Computed values

| Formula | Space group | System | Method | Remark | Result |
|---|---|---|---|---|---|
| Ge4SeS3 | P-1 | Sb on S's site, an ordered alloy, on the 2i site with 3 Ge neighbours at a mean 2.44 Å | HSE06 | may be too deep; a charge may not be stable; not checked against measurements | zero phonon line (electron capture at charge 0) 1.20 eV; relaxation energy (electron capture at charge 0) 0.25 eV; mean phonon energy (electron capture at charge 0) 19 meV; lower bound on the Huang Rhys factor (electron capture at charge 0) 13.2; classical barrier to nonradiative capture (electron capture at charge 0) 0.92 eV; emission peak if radiative (electron capture at charge 0) 0.96 eV |
| ordered Mg0.25Zn0.75Se | P-43m | substitutional nitrogen impurity at the selenium site, an ordered alloy | DD-RSH-CAM | a lower state may be missing; this method missed its lab check on levels | zero phonon line (electron capture at charge 0) 2.73 eV; relaxation energy (electron capture at charge 0) 2.11 eV; mean phonon energy (electron capture at charge 0) 15 meV; lower bound on the Huang Rhys factor (electron capture at charge 0) 136.4; classical barrier to nonradiative capture (electron capture at charge 0) 0.05 eV |
| ordered AlSb0.5As0.5 | P-4m2 | substitutional tungsten impurity at the aluminum site, an ordered alloy | r2SCAN+rVV10 with HSE06 band edges | - | zero phonon line (hole capture at charge 0) 0.91 eV; relaxation energy (hole capture at charge 0) 0.20 eV; mean phonon energy (hole capture at charge 0) 25 meV; lower bound on the Huang Rhys factor (hole capture at charge 0) 8.0; classical barrier to nonradiative capture (hole capture at charge 0) 0.62 eV; emission width at 300 K (hole capture at charge 0) 0.25 eV |
| cubic La2O3 | Ia-3 | Si on O's site | DD-RSH-CAM | an unsure finite-size correction | zero phonon line (hole capture at charge +5) 3.26 eV; relaxation energy (hole capture at charge +5) 0.72 eV; mean phonon energy (hole capture at charge +5) 50 meV; lower bound on the Huang Rhys factor (hole capture at charge +5) 14.4; classical barrier to nonradiative capture (hole capture at charge +5) 2.23 eV; emission peak if radiative (hole capture at charge +5) 2.54 eV |
| ordered Ga0.875Al0.125As | F-43m | substitutional strontium impurity at the gallium site, an ordered alloy, on the 24g site with 4 As neighbours at a mean 2.46 Å | r2SCAN with HSE06 band edges | this method missed its lab check on levels | zero phonon line (electron capture at charge 0) 1.01 eV |
| ordered PbZr0.5Ti0.5O3 | R3m | chromium at an interstitial site | HSE06 | a lower state may be missing; this method missed its lab check on levels | zero phonon line (hole capture at charge +2) 1.96 eV; relaxation energy (hole capture at charge +2) 0.69 eV; mean phonon energy (hole capture at charge +2) 55 meV; classical barrier to nonradiative capture (hole capture at charge +2) 0.58 eV; emission peak if radiative (hole capture at charge +2) 1.27 eV; emission width at 300 K (hole capture at charge +2) 0.52 eV |
| ordered In0.25Al0.75P | P-43m | substitutional bismuth impurity at the indium site, an ordered alloy | r2SCAN with HSE06 band edges | - | zero phonon line (hole capture at charge 0) 1.26 eV; relaxation energy (hole capture at charge 0) 0.18 eV; mean phonon energy (hole capture at charge 0) 40 meV; lower bound on the Huang Rhys factor (hole capture at charge 0) 4.5; classical barrier to nonradiative capture (hole capture at charge 0) 1.61 eV; emission width at 300 K (hole capture at charge 0) 0.25 eV |
| ordered Ga0.25Al0.75P | P-43m | substitutional copper impurity at the aluminum site, an ordered alloy | DD-RSH-CAM | this method missed its lab check on levels | zero phonon line (electron capture at charge -1) 0.62 eV; relaxation energy (electron capture at charge -1) 0.17 eV; mean phonon energy (electron capture at charge -1) 33 meV; lower bound on the Huang Rhys factor (electron capture at charge -1) 5.0; classical barrier to nonradiative capture (electron capture at charge -1) 0.31 eV; emission peak if radiative (electron capture at charge -1) 0.45 eV |
| rhombohedral perovskite AlLaO3 | - | zinc at an interstitial site | HSE06 | a lower state may be missing; this method missed its lab check on levels | zero phonon line (hole capture at charge +1) 4.31 eV; relaxation energy (hole capture at charge +1) 0.92 eV; mean phonon energy (hole capture at charge +1) 56 meV; lower bound on the Huang Rhys factor (hole capture at charge +1) 16.2; classical barrier to nonradiative capture (hole capture at charge +1) 3.16 eV; emission peak if radiative (hole capture at charge +1) 3.40 eV |
| ordered In0.25Al0.75As | P-43m | substitutional sodium impurity at the aluminum site, an ordered alloy | r2SCAN with HSE06 band edges + a polaron self-interaction correction | not converged with the cell's size; a charge may not be stable | zero phonon line (electron capture at charge -1) 1.17 eV; relaxation energy (electron capture at charge -1) 0.29 eV; mean phonon energy (electron capture at charge -1) 26 meV; lower bound on the Huang Rhys factor (electron capture at charge -1) 11.1; classical barrier to nonradiative capture (electron capture at charge -1) 0.67 eV; emission width at 300 K (electron capture at charge -1) 0.30 eV |
| ordered AlSb0.125As0.875 | F-43m | substitutional lead impurity at the aluminum site, an ordered alloy, on the 16e site with 4 As neighbours at a mean 2.48 Å | HSE06 | this method missed its lab check on levels | zero phonon line (hole capture at charge 0) 1.20 eV; relaxation energy (hole capture at charge 0) 0.20 eV; mean phonon energy (hole capture at charge 0) 33 meV; lower bound on the Huang Rhys factor (hole capture at charge 0) 5.9; classical barrier to nonradiative capture (hole capture at charge 0) 1.27 eV; emission peak if radiative (hole capture at charge 0) 1.01 eV |
| YAG (Y3Al5O12) | Ia-3d | Rh on Al's site, on the 16a site with 6 O neighbours at a mean 1.92 Å | r2SCAN with HSE06 band edges | - | zero phonon line (electron capture at charge +1) 4.16 eV; relaxation energy (electron capture at charge +1) 0.84 eV; mean phonon energy (electron capture at charge +1) 80 meV; lower bound on the Huang Rhys factor (electron capture at charge +1) 10.4; classical barrier to nonradiative capture (electron capture at charge +1) 3.32 eV; emission width at 300 K (electron capture at charge +1) 0.64 eV |
| ordered Ga0.125Al0.875N | Cm | substitutional rhenium impurity at the gallium site, an ordered alloy | r2SCAN with HSE06 band edges | - | zero phonon line (electron capture at charge +2) 2.81 eV; relaxation energy (electron capture at charge +2) 0.65 eV; mean phonon energy (electron capture at charge +2) 81 meV; lower bound on the Huang Rhys factor (electron capture at charge +2) 8.0; classical barrier to nonradiative capture (electron capture at charge +2) 1.79 eV; emission width at 300 K (electron capture at charge +2) 0.56 eV |
| rhombohedral YOF | R-3m | Re on Y's site | r2SCAN with HSE06 band edges | - | zero phonon line (hole capture at charge +1) 3.67 eV; relaxation energy (hole capture at charge +1) 1.65 eV; mean phonon energy (hole capture at charge +1) 63 meV; lower bound on the Huang Rhys factor (hole capture at charge +1) 25.9; classical barrier to nonradiative capture (hole capture at charge +1) 0.63 eV; emission width at 300 K (hole capture at charge +1) 0.83 eV |
| ordered Hf0.5Zr0.5O2 | P2_1 | cobalt at an interstitial site, an ordered alloy | DD-RSH-CAM | a lower state may be missing; this method missed its lab check on levels | zero phonon line (hole capture at charge +1) 4.43 eV; relaxation energy (hole capture at charge +1) 1.13 eV; mean phonon energy (hole capture at charge +1) 64 meV; lower bound on the Huang Rhys factor (hole capture at charge +1) 17.5; classical barrier to nonradiative capture (hole capture at charge +1) 2.42 eV; emission peak if radiative (hole capture at charge +1) 3.30 eV |
| Al7BN8 | Cm | substitutional scandium impurity at the aluminum site, an ordered alloy, on the 4b site with 4 N neighbours at a mean 1.90 Å | DD-RSH-CAM | - | zero phonon line (hole capture at charge -1) 5.03 eV; relaxation energy (hole capture at charge -1) 1.17 eV; mean phonon energy (hole capture at charge -1) 83 meV; lower bound on the Huang Rhys factor (hole capture at charge -1) 14.1; classical barrier to nonradiative capture (hole capture at charge -1) 3.17 eV; emission peak if radiative (hole capture at charge -1) 3.86 eV |